cubic Rb$_{2}$InBiBr$_{6}$ in Fm$\bar{3}$m by MGGAC => photon energy at which the absorption coefficient reaches 10 μm⁻¹ 2.009 eV, reflectance (589 nm) 22.86 %, n(589 nm) 2.674, extinction coefficient at 589 nm 0.606, n(193 nm) 1.402, extinction coefficient at 193 nm 0.546
trigonal Ga$_{2}$Al$_{4}$As$_{5}$P in P3m1 by HSE => photon energy at which the absorption coefficient reaches 10 μm⁻¹ 3.295 eV, reflectance (589 nm) 27.98 %, n(589 nm) 3.245, extinction coefficient at 589 nm 0.064, n(193 nm) 1.905, extinction coefficient at 193 nm 3.033
tetragonal ordered Mg$_{0.4}$Hg$_{0.6}$Se in I$\bar{4}$m2, with the lattice vectors of Mg$_{2}$Hg$_{3}$S$_{5}$ by revM06 => photon energy at which the absorption coefficient reaches 10 μm⁻¹ 3.637 eV, reflectance (589 nm) 17.14 %, n(589 nm) 2.413, extinction coefficient at 589 nm 0.000, n(193 nm) 2.514, extinction coefficient at 193 nm 1.099
tetragonal ZnTe in P4$_{2}$/mnm by GGA-PBEsol => photon energy at which the absorption coefficient reaches 10 μm⁻¹ 2.576 eV, reflectance (589 nm) 29.52 %, n(589 nm) 3.360, extinction coefficient at 589 nm 0.241, n(193 nm) 1.234, extinction coefficient at 193 nm 2.363 [experiment: ZnTe (cubic, point group -43m, F-43m): refractive index = 3.06 (single crystal, at 589 nm)]
tetragonal AlVO$_{4}$ in I4$_{1}$/amd, with the lattice vectors of ScVO$_{4}$ by HSE => photon energy at which the absorption coefficient reaches 10 μm⁻¹ 4.535 eV, reflectance (589 nm) 13.31 %, n(589 nm) 2.149, extinction coefficient at 589 nm 0.000, n(193 nm) 2.358, extinction coefficient at 193 nm 0.882
orthorhombic K$_{2}$Au$_{2}$HfTe$_{4}$ in C222 by LAK => photon energy at which the absorption coefficient reaches 10 μm⁻¹ 1.772 eV, reflectance (589 nm) 36.11 %, n(589 nm) 3.625, extinction coefficient at 589 nm 1.142, n(193 nm) 1.678, extinction coefficient at 193 nm 1.769
Zr2N2Te in Immm, +3% biaxial strain in the (001) plane by r²SCAN => photon energy at which the absorption coefficient reaches 10 μm⁻¹ 2.495 eV, reflectance (589 nm) 32.94 %, n(589 nm) 3.686, extinction coefficient at 589 nm 0.163, n(193 nm) 2.087, extinction coefficient at 193 nm 1.545
monoclinic HI$_{3}$ in P2$_{1}$/m by MVS => photon energy at which the absorption coefficient reaches 10 μm⁻¹ 2.182 eV, reflectance (589 nm) 21.87 %, n(589 nm) 2.701, extinction coefficient at 589 nm 0.360, n(193 nm) 1.860, extinction coefficient at 193 nm 0.514
orthorhombic HfO$_{3}$ in Cmcm by rev-vdW-DF2 => photon energy at which the absorption coefficient reaches 10 μm⁻¹ 5.556 eV, reflectance (589 nm) 12.93 %, n(589 nm) 2.123, extinction coefficient at 589 nm 0.000, n(193 nm) 2.989, extinction coefficient at 193 nm 0.524
monoclinic Au$_{2}$CdSiS$_{3}$Se in Cm by GW (G0W0 from HSE06) => photon energy at which the absorption coefficient reaches 10 μm⁻¹ 3.316 eV, reflectance (589 nm) 22.87 %, n(589 nm) 2.833, extinction coefficient at 589 nm 0.015, n(193 nm) 2.155, extinction coefficient at 193 nm 1.628
monoclinic TiSeS$_{4}$ in P2/m, ε$_{biax}$ = -1.2% in the (100) plane by r2SCAN0 => photon energy at which the absorption coefficient reaches 10 μm⁻¹ 2.003 eV, reflectance (589 nm) 49.10 %, n(589 nm) 5.543, extinction coefficient at 589 nm 0.864, n(193 nm) 1.472, extinction coefficient at 193 nm 2.991
tetragonal BeCu$_{2}$GeS$_{4}$ in I$\bar{4}$, ε$_{biax}$ = -1.5% in the (001) plane by evGW@r2SCAN => photon energy at which the absorption coefficient reaches 10 μm⁻¹ 3.004 eV, reflectance (589 nm) 22.85 %, n(589 nm) 2.831, extinction coefficient at 589 nm 0.000, n(193 nm) 2.974, extinction coefficient at 193 nm 1.322
monoclinic ZnN$_{6}$ in C2 by r2SCAN+D4 => photon energy at which the absorption coefficient reaches 10 μm⁻¹ 4.313 eV, reflectance (589 nm) 11.47 %, n(589 nm) 2.025, extinction coefficient at 589 nm 0.000, n(193 nm) 1.450, extinction coefficient at 193 nm 2.257
monoclinic K$_{2}$HgSiSSe$_{3}$ in Cm by GGA-PBEsol => photon energy at which the absorption coefficient reaches 10 μm⁻¹ 2.100 eV, reflectance (589 nm) 29.03 %, n(589 nm) 3.260, extinction coefficient at 589 nm 0.478, n(193 nm) 2.211, extinction coefficient at 193 nm 1.749
CuC2N3 in Cmcm, +3.6% shear strain between [001] and [100] by r2SCAN+D3(BJ) => photon energy at which the absorption coefficient reaches 10 μm⁻¹ 2.785 eV, reflectance (589 nm) 17.54 %, n(589 nm) 2.441, extinction coefficient at 589 nm 0.000, n(193 nm) 1.603, extinction coefficient at 193 nm 1.150
cubic FrKGaAgCl$_{6}$ in F$\bar{4}$3m, with the lattice vectors of FrKScAgCl$_{6}$ by HSE => photon energy at which the absorption coefficient reaches 10 μm⁻¹ 4.742 eV, reflectance (589 nm) 8.230 %, n(589 nm) 1.805, extinction coefficient at 589 nm 0.000, n(193 nm) 1.962, extinction coefficient at 193 nm 0.444
orthorhombic Zn$_{2}$CuGaSe$_{4}$ in Fmm2 by r²SCAN => photon energy at which the absorption coefficient reaches 10 μm⁻¹ 2.324 eV, reflectance (589 nm) 26.91 %, n(589 nm) 3.139, extinction coefficient at 589 nm 0.219, n(193 nm) 2.388, extinction coefficient at 193 nm 2.417
antifluorite Mg$_{2}$Ge in Fm$\bar{3}$m, under uniaxial strain of +2% in the [001] direction by MN12-SX => photon energy at which the absorption coefficient reaches 10 μm⁻¹ 1.685 eV, reflectance (589 nm) 52.12 %, n(589 nm) 5.818, extinction coefficient at 589 nm 1.457, n(193 nm) 0.455, extinction coefficient at 193 nm 1.964 [experiment: unstrained Mg2Ge (Fm-3m): refractive index = 3.9 (at 550 nm, approximate value)]
trigonal Li$_{2}$AgF$_{3}$ in P$\bar{3}$m1, at 1.5 GPa by GGA-PBEsol => photon energy at which the absorption coefficient reaches 10 μm⁻¹ 3.704 eV, reflectance (589 nm) 9.645 %, n(589 nm) 1.901, extinction coefficient at 589 nm 0.000, n(193 nm) 1.298, extinction coefficient at 193 nm 0.616
Na2TeF6 in P312 by DSH => photon energy at which the absorption coefficient reaches 10 μm⁻¹ 7.872 eV, reflectance (589 nm) 3.417 %, n(589 nm) 1.454, extinction coefficient at 589 nm 0.000, n(193 nm) 1.619, extinction coefficient at 193 nm 0.000
trigonal ordered Mg$_{0.5}$Zn$_{0.5}$SiO$_{3}$ in P3m1, with the lattice vectors of CdZnSi$_{2}$O$_{6}$ by HSE => photon energy at which the absorption coefficient reaches 10 μm⁻¹ 4.428 eV, reflectance (589 nm) 10.00 %, n(589 nm) 1.925, extinction coefficient at 589 nm 0.000, n(193 nm) 1.887, extinction coefficient at 193 nm 0.368
InGaAl8As4Sb6 in Pm by TPSS => photon energy at which the absorption coefficient reaches 10 μm⁻¹ 2.119 eV, reflectance (589 nm) 37.77 %, n(589 nm) 4.137, extinction coefficient at 589 nm 0.452, n(193 nm) 0.917, extinction coefficient at 193 nm 2.323
Ti4Co3IrP4 in P-43m by mBJ => photon energy at which the absorption coefficient reaches 10 μm⁻¹ 2.075 eV, reflectance (589 nm) 52.20 %, n(589 nm) 6.154, extinction coefficient at 589 nm 0.564, n(193 nm) 2.100, extinction coefficient at 193 nm 2.064
KAlSe2 in I4/mcm by B3LYP => photon energy at which the absorption coefficient reaches 10 μm⁻¹ 5.075 eV, reflectance (589 nm) 13.73 %, n(589 nm) 2.177, extinction coefficient at 589 nm 0.000, n(193 nm) 3.242, extinction coefficient at 193 nm 1.592